{"formula": "underdense amorphous InGaZnO4 of density 4.75 g/cm³", "case": "O atom (neighbours Ga at 1.88 Å (which has 4 O), In at 2.04 Å (4 O), In at 2.19 Å (4 O); 3.09 Å from the defect) at an O vacancy (charge +2; the missing O was bonded to 1 In, 1 Ga and 1 Zn; nearest metals In at 2.4 Å, Zn at 2.5 Å, Ga at 3.0 Å, Ga at 3.4 Å and Zn at 3.8 Å), spectral broadening 1 eV, measured ZnO peak used as the energy calibration standard", "xc": "r2SCAN with a full core hole", "remark": "not checked against measurements; a learned potential made the glass; includes a lasting rearrangement of the glass", "O K-edge absorption intensity at the top of peak 1 of 2 (as a cross section) [Mb]": 0.95, "cross section at the 2nd of 2 maxima in the O K-edge NEXAFS [Mb]": 0.59}
{"formula": "Si–Si bond scission by OH⁻ in water for the silicon model cluster Si(SiH3)2(OH)–SiH3", "case": "2 additional explicit water molecules, 1 M etchant, associative mechanism", "xc": "LC-ωPBE-D3(BJ)/SMD//B3LYP-D4", "remark": "this method missed its lab check", "effective activation Gibbs energy at 25 °C (maximum rise above the lowest preceding minimum, reactants included) [kJ mol⁻¹]": 60.6, "log10 k (Eyring, per bond, k in s⁻¹, 25 °C, 1 M etchant)": 2.2}
{"formula": "hydrogen-terminated germanium (111) with one Ge-H bond per top-layer atom", "case": "etch step (*Ge)2GeF2 + HF(g) + HF(g) → (*Ge)GeF3 + *GeH + HF(g) (HF breaking the Ge-Ge back bond, with a second HF as the proton's relay; once the site has reacted with 1 HF), 1.25 nm² surface cell", "xc": "transition-state theory on r2SCAN+rVV10", "remark": "this method missed its lab check on barriers; a lower path may exist", "log10 of the rate constant in s⁻¹ for reaction from the adsorbed state at 25 °C": -25.0, "log10 of the rate constant in s⁻¹ for reaction from the adsorbed state at 250 °C": -9.4, "log10 of the rate constant in s⁻¹ for reaction from the adsorbed state at 600 °C": -1.1}
{"formula": "the reaction Si3H8* → SiH3SiHSiH3* + H* on Si-terminated tetragonal MoSi2(112) precovered with 5.6 I per nm²", "case": "1.24 nm² cell", "xc": "harmonic transition-state theory on rev-vdW-DF2", "remark": "this method missed its lab check on clean surfaces' barriers; the surface itself rearranges; the barrier may be far too high, as the path may not begin at the reactant's lowest pose; the layer rearranges into a higher form than its reference, and a lower one may exist; the search may have missed a lower arrangement of the layer", "log10(k1/s⁻¹), forward step, T = 200 °C": -0.4, "log10(k1/s⁻¹), forward step, T = 300 °C": 1.8, "log10(k1/s⁻¹), forward step, T = 400 °C": 3.3}